Compound & Symmetry & Case & Functional & Remark & Result \\
\hline
α-Al$_{2}$O$_{3}$ & R-3c, no. 167 & iron interstitial ($\mathrm{Fe_{i}}$), defect conc. 1E20/cm³, zero charge, 2 unpaired e⁻ & HSE06 (partly with r2SCAN force constants) + T-matrix and Boltzmann transport & the same calculation in r2SCAN missed its lab check; leaves out scattering by the defect's spin or reorientation & mean phonon-defect scattering rate at 2 THz (force-constant perturbation only) 3.8 ns⁻¹; mean phonon-defect scattering rate at 3 THz (force-constant perturbation only) 26 ns⁻¹; mean phonon-defect scattering rate at 4 THz (force-constant perturbation only) 150 ns⁻¹; mean phonon-defect scattering rate at 6 THz (force-constant perturbation only) 200 ns⁻¹; mean phonon-defect scattering rate at 8 THz (force-constant perturbation only) 170 ns⁻¹; mean phonon-defect scattering rate at 12 THz (force-constant perturbation only) 160 ns⁻¹ \\
ZnInGaO$_{4}$ & R3m, no. 160 & hafnium-for-gallium substitution ($\mathrm{Hf_{Ga}}$), ordered model, q = +1, n$_{def}$ = 1×10²⁰ cm⁻³, without phonon-carrier scattering & HSE06 (partly with r2SCAN force constants) + T-matrix and Boltzmann transport & the same calculation in r2SCAN missed its lab check on dopants that give free carriers; the defect's scattering is probably a little low; the real, disordered material conducts heat much less well & mean phonon-defect scattering rate at 0.5 THz (force-constant perturbation only) 0.0039 ns⁻¹ \\